PBEsol run on Ni2GaAs [Pmc21], +2% biaxial strain in the (001) plane finished: a = 3.591 angstrom, b lattice parameter = 5.794 angstrom, cell length c = 5.169 angstrom, mass density = 8.093 g/cm^3, ⟨dNN⟩ = 2.338 angstrom, shortest Ga–neighbor distance in the first coordination shell = 2.374 angstrom
PBEsol run on Ti2Ni2Cu2Al9 [P3m1] finished: a = 4.100 angstrom, cell length c = 15.75 angstrom, mass density = 4.223 g/cm^3, ⟨dNN⟩ = 2.484 angstrom, shortest Cu–neighbor distance in the first coordination shell = 2.417 angstrom, longest Cu–X distance (X = first-shell neighbor) = 3.120 angstrom
PBE run on CdZn5S6 [P3m1] finished: a = 3.897 angstrom, cell length c = 19.25 angstrom, mass density = 4.141 g/cm^3, ⟨dNN⟩ = 2.369 angstrom, shortest Cd–neighbor distance in the first coordination shell = 2.501 angstrom, longest Cd–X distance (X = first-shell neighbor) = 2.551 angstrom
PBEsol run on WMo2CrN4 [P3m1] finished: a = 2.793 angstrom, cell length c = 11.13 angstrom, mass density = 10.68 g/cm^3, ⟨dNN⟩ = 2.101 angstrom, shortest Cr–neighbor distance in the first coordination shell = 2.034 angstrom, longest Cr–X distance (X = first-shell neighbor) = 2.052 angstrom
rev-vdW-DF2 run on Sn3GeO4 [Cm], at 8 GPa finished: a = 4.727 angstrom, b lattice parameter = 4.548 angstrom, cell length c = 10.89 angstrom, mass density = 6.991 g/cm^3, ⟨dNN⟩ = 2.069 angstrom, longest Ge–X distance (X = first-shell neighbor) = 1.940 angstrom
r2SCAN+D3(BJ) run on Bi2O3 [Fd-3m], +0.5% biaxial strain in the (111) plane finished: a = 11.21 angstrom, mass density = 8.790 g/cm^3, ⟨dNN⟩ = 2.116 angstrom, shortest O–neighbor distance in the first coordination shell = 2.116 angstrom, longest O–X distance (X = first-shell neighbor) = 2.117 angstrom, εzz (z normal to the (111) plane) = -0.324 %; vs experiment: unstrained Bi2O3 (α (bismite), P21/c): density = 9.371 g/cm³ (298 K, X-ray density)
PBEsol run on NiAl2 [P-3m1] finished: a = 2.781 angstrom, cell length c = 6.053 angstrom, mass density = 4.614 g/cm^3, ⟨dNN⟩ = 2.453 angstrom
PBEsol run on K2CuSbCl6 [Fm-3m] finished: a = 10.14 angstrom, mass density = 3.035 g/cm^3, ⟨dNN⟩ = 2.685 angstrom
PBEsol run on Ga3AsSb2 [I-4m2], (001) in-plane biaxial strain of -1.5% finished: a = 4.163 angstrom, cell length c = 18.08 angstrom, mass density = 5.591 g/cm^3, ⟨dNN⟩ = 2.550 angstrom, shortest Ga–neighbor distance in the first coordination shell = 2.492 angstrom, longest Ga–X distance (X = first-shell neighbor) = 2.612 angstrom
r2SCAN+rVV10 run on AlB2N3 [Fmm2] finished: a = 6.350 angstrom, b lattice parameter = 8.124 angstrom, cell length c = 4.668 angstrom, mass density = 2.499 g/cm^3, ⟨dNN⟩ = 1.512 angstrom, shortest Al–neighbor distance in the first coordination shell = 1.781 angstrom
PBEsol run on Ag2AuSn [P3m1], +1% biaxial strain in the (0001) plane finished: a = 3.060 angstrom, cell length c = 9.347 angstrom, mass density = 11.64 g/cm^3, ⟨dNN⟩ = 2.871 angstrom, shortest Ag–neighbor distance in the first coordination shell = 2.825 angstrom, longest Ag–X distance (X = first-shell neighbor) = 3.063 angstrom
LDA run on CsHgSbSe3 [Cmc21] finished: a = 4.219 angstrom, b lattice parameter = 15.24 angstrom, cell length c = 11.10 angstrom, mass density = 6.439 g/cm^3, ⟨dNN⟩ = 2.776 angstrom, shortest Cs–neighbor distance in the first coordination shell = 3.512 angstrom